Computed values

Calculations on monoclinic HfWV2Si4 (Pm) with DFT (LDA) yield a volume of 14.0 A^3/atom.
With PBE+U, we obtain for hexagonal TmEuNiAs2 (P6_3mc) a volume of 22.1 A^3/atom.